splitting of surface-bound CH$_3$CH$_2$I into surface-bound C$_2$H$_5$ and I on the rhodium (111) surface already carrying 1.9 cyclopentadienyl ligands per square nanometer, 1.57 nm² cell
functional: rev-vdW-DF2
remark: this method missed its lab check on clean surfaces' barriers; the clean surface's cell may differ in width
ΔΔE_TS (covered − clean, each vs. gas phase): 0.19 eV

thermal ALD of TaN on the N-terminated TaN(10$\bar{1}$1) surface of the ε phase, with TaBr$_5$ as the first and (CH$_3$)$_3$CNH$_2$ as the second reactant, doses: 10 Pa for 2 s then 100 Pa for 10 s, with 5 s purges
functional: a mean-field microkinetic model on optB88-vdW//rev-vdW-DF2 (worse than guessing on published processes)
remark: this model missed its lab check; the model lacks some of a nitride's states, so a lack of growth may be false; no growth of TaN; that may be false, as this functional puts deposition too far uphill
net N GPC at 200 °C: 0.00 atoms/nm²
net Ta GPC at 200 °C: 0.00 atoms/nm²

the aqueous reaction H2O + In(NH2)2(NH3)(NHIn(NH2)2(NH3)) → In(OH)(NH2)2(NH3) + In(NH2)3(NH3), undissociated molecules at 1 mol/L in pure water, no explicit solvent
functional: DLPNO-CCSD(T)/CBS//B3LYP-D4 plus ωB97M-V/SMD solvation
remark: checked against only a few measurements
Δ$_r$G(25 °C): -22.0 kJ/mol

near-interface O vacancy complexed with 2 H atoms at o-Hf$_{0.5}$Zr$_{0.5}$O$_2$(100)/a-SiO$_2$, 0.6 Å into the amorphous SiO2 from interface 1
functional: r²SCAN
remark: one site in one model; includes a wider rearrangement of the stack; the passivant doesn't stay bonded at the defect; not checked against measurements
binding energy (positive if bound) relative to 2 separate atoms of interstitial H 2.8 Å into the amorphous SiO2 (Fermi level at the VBM of orthorhombic Hf0.5Zr0.5O2): -0.08 eV

amorphous InZnO_x (In/Zn = 2/1), O atom (bonded to 4 In; 2.99 Å from the defect) at an O vacancy holding two H (charge +2; as one H on metal and a hydroxyl; the missing O was bonded to 3 In and 1 Zn; nearest metals In at 2.1 Å, In at 2.1 Å, In at 2.6 Å, Zn at 2.9 Å and In at 3.2 Å)
functional: HSE06 on r²SCAN geometries
remark: such values missed their lab check; a learned potential made the glass
¹⁷O C_Q: 1.83 MHz

OCHCH$_2$CO(ads) → CHCH$_2$CO(ads) + O(ads) on the Ir(100) surface
functional: harmonic transition-state theory on rev-vdW-DF2
remark: this method missed its lab check on barriers
log10(k$_1$/s⁻¹), forward step, T = 200 °C: 6.6
log10(k$_1$/s⁻¹), forward step, T = 300 °C: 7.7
log10(k$_1$/s⁻¹), forward step, T = 400 °C: 8.5
log10 of the reverse rate coefficient in s⁻¹ per surface site at 300 °C, for unit coverages of the reacting species: 5.0

clean α-Al$_2$O$_3$(0001) surface, F atom (bonded to C; F-C 1.33 Å; one of 3 alike) of intact adsorbed hexafluorobutadiene, coverage 0.73 per nm²
functional: HSE06 ΔSCF on r²SCAN+rVV10 geometries
remark: not checked against measurements
core-level F 1s binding-energy shift relative to F bonded to C in gaseous C$_4$F$_6$, a mean over 3 such atoms: -2.20 eV

Si(100)-(2×1):H with one H per dimer atom, etch step (*Si)2(*SiH)SiH + H2O2(g) → (*Si)(*SiH)SiH(OH) + *Si(OH) (H2O2 breaking the Si-Si back bond; doped with As; As in place of a subsurface Si, two bonds from the site), 1.18 nm² cell
functional: r²SCAN+rVV10
remark: for very heavy doping, and the dopant's effect is uncertain by about 0.1 eV; other bonds change too
shorter newly formed Si-O bond length in the product: 1.68 Å
length of the new Si-O bond in the product, longer of two: 1.82 Å

non-crystalline In–Ga–Zn oxide with [In]:[Ga]:[Zn] = 2:1:3, Zn atom (bonded to 4 O; 3.27 Å from the defect) at an O vacancy (charge 0; the missing O was bonded to 1 In, 1 Ga and 1 Zn; nearest metals Ga at 1.7 Å, Zn at 1.7 Å, In at 2.2 Å, In at 3.0 Å and Zn at 3.3 Å)
functional: LAK on r²SCAN geometries
remark: such values missed their lab check; a learned potential made the glass
⁶⁷Zn quadrupolar coupling constant C_Q: 23.0 MHz

clean W(110), S atom (bonded to 3 O and C) of intact adsorbed MeSO3H, coverage 0.88 per nm²
functional: r²SCAN ΔSCF on r²SCAN+rVV10 geometries
remark: its lab check passed, but had no case like this; at best metastable, as a reacted form is lower
S 2p3/2 binding energy (referenced to the Fermi level, calibrated to one measured line): 168.85 eV

isolated slab with 3 metal-atom layers built from bulk non-polar Pbcn ZrO$_2$ in the (111) orientation, indexed on a 5.0 × 5.6 × 5.2 Å cell, bare
functional: one-shot HSE06 on r²SCAN+rVV10 orbitals and geometries
remark: not checked against measurements; the Pbcn crystal isn't quite a minimum; it may have no barrier to the lower form; only metastable; the k-mesh can miss a band edge
electron affinity χ referenced to the bulk CBM on the side with the higher vacuum level: 2.08 eV
electron affinity E$_{vac}$ − E$_C$ (bulk E$_C$, lower of the two faces' vacuum levels): 1.63 eV

amorphous InGaO_x (In/Ga = 1/1), O atom (bonded to 3 In at 2.04 to 2.10 Å), defect-free, quenched sample 6
functional: r²SCAN
remark: such values missed their lab check; a learned potential made the glass
¹⁷O C_Q: 5.08 MHz
quadrupole asymmetry parameter η: 0.39

4H-SiC (space group No. 186), O$_{C}$–S$_{C}$ complex, in its lowest form at each charge
functional: HSE
remark: not checked against measurements
P$_{min}$ (q = 0), lowest principal value of the elastic dipole tensor P$_{ij}$ (P > 0 for expansion): 8.2 eV
P$_2$ (q = 0), elastic dipole tensor eigenvalue with P$_1$ ≤ P$_2$ ≤ P$_3$ (positive for expansion): 20.4 eV
highest principal component of the elastic dipole tensor, P$_{max}$ (charge state 0, positive for expansion of the host): 34.4 eV

β-Ga$_2$O$_3$ (010) surface without adsorbates, surface Ga atom (bonded to 3 O, and to N of the adsorbate; 0.2 Å below the adsorbate-free surface's top heavy atom; one of 2 alike) beside the adsorbed product of the step Hf(NMe2)4 → Hf(NMe2)3* + NMe2*, coverage 0.73 per nm²
functional: r²SCAN ΔSCF on r²SCAN+rVV10 geometries
remark: its lab check passed, but had no case like this; the surface is metastable, as it has a lower form; the product may have lower forms
Ga 2p3/2 core-level shift with respect to the substrate line: 0.10 eV
initial-state component of the Ga 2p3/2 binding energy shift with respect to the substrate line: 0.33 eV
final-state contribution to the Ga 2p3/2 core-level shift relative to the substrate peak: -0.23 eV

crystalline SiGe (F-43m) containing 6.25 Mg_Si impurities per hundred Si sites (1.5×10²¹ cm⁻³), ordered alloy, periodic array of neutral dopants, at the undoped r2SCAN lattice, site symmetry -43m
functional: r²SCAN
remark: not checked against measurements
average distance from Mg to its nearest neighbors: 2.551 Å
magnitude of the Mg off-centring from the lattice site: 0.00 Å
average nearest-neighbor distance of the replaced atom in the undoped crystal: 2.402 Å

the reaction Hf(NH3)Br* → Hf(NH2)Br* + H* on Hf/N-terminated HfN(100)
functional: harmonic transition-state theory on rev-vdW-DF2
remark: this method missed its lab check on barriers; the barrier may be too low, as DFT didn't follow the whole path
log10(k$_1$/s⁻¹), forward step, T = 200 °C: 10.3
log10(k$_1$/s⁻¹), forward step, T = 300 °C: 10.6
log10(k$_1$/s⁻¹), forward step, T = 400 °C: 10.8
log10 of the reverse rate coefficient in s⁻¹ per surface site at 300 °C, for unit coverages of the reacting species: -5.2

cluster of 2 Nb atoms on Mo(110), lowest form found, unreacted with the surface
functional: GGA-PBEsol
remark: the same calculation in r2SCAN+rVV10 missed its lab check; the program warned about an electronic state
mean adsorption energy per atom relative to free atoms (positive = exothermic): 7.15 eV

Si$_{40}$O$_{40}$N$_{18}$C$_{10}$H$_{14}$ model of amorphous SiOCN with 11 at.% hydrogen, reaction Si-C + HCl → Si-Cl + H-C of one molecule with one Si-C bond, at one 2.03 Å bond picked for a low transition state, with the attacked Si bonded to 1 O, 1 N and 2 C, and the leaving C to 4 Si at angles of 99°, 115° and 116° to the bond
functional: r²SCAN+rVV10
remark: the glass is a bond-switching model; the highest of 2 saddles
zero-point energy correction to the transition-state energy relative to the free gas and the empty glass: -0.02 eV

layered hexagonal (held flat) AlN with Ca on 25% of the cation sites and Ge on 25% of the cation sites, stress-free, one quasi-random Al24Ca12Ge12N48 cell
functional: HSE06 on r²SCAN+rVV10 geometries
remark: not checked against measurements
relative energy with respect to the wurtzite phase: 303.4 meV per formula unit

reaction Ru(chd)(CO)3* → Ru(CO)3* + chd* on Ru(10-15) precovered with 5.9 NH per nm², 1.69 nm² cell, chd: 1,3-cyclohexadiene
functional: RPBE//rev-vdW-DF2
remark: the layer rearranges into a higher form than its reference, and a lower one may exist; an adsorbed state may be short-lived; the search may have missed a lower arrangement of the layer; DFT didn't follow the whole path
activation energy from the adsorbed reactant: 1.99 eV

luzonite Ga3AlAs4 (space group P-43m), Cu on Ga's site, an ordered alloy
functional: HSE
remark: this method missed its lab check
max. stable charge state q: 0.00 e
lowest value of q among the stable charge states: -2 e

reaction Ti(N(CH3)2)2Cl2* → Ti(CH3NCH2)(N(CH3)2)Cl2* + H* on Al-terminated γ-TiAl(110) precovered with 6.6 H per nm², 1.37 nm² cell
functional: harmonic transition-state theory on RPBE//rev-vdW-DF2
remark: the layer has a lower arrangement that the search missed; counts from the reactant's rearranged layer; the top may be too high, as its layer is in a higher form than the reactant's; may be too fast, as any rise to the separated fragments isn't counted
log10(reaction probability per collision from the gas) at 300 °C, site blocking by the layer ignored: -17.3

low quartz (SiO$_2$), P$_{Si}$–V$_{Si}$ complex, net spin 2 μB at charge +1 and 1 μB at charge 0
functional: DD-r²SCAN + one-dimensional multiphonon theory with HSE06 coupling
remark: one vibration describes it poorly; other routes probably dominate; such values missed their lab check badly, and real capture can be far faster
electron capture cross section by direct multiphonon emission at 300 K for the defect in charge state +1: 8.7e-19 cm²

gaseous GaH2(NHtBu), name: (tert-butylamido)dihydridogallium
functional: G0W0@ωB97X-D3(BJ)//ωB97X-D3(BJ)
binding energy of occupied level 1 counted down from the HOMO, degenerate levels counted once: 8.9 eV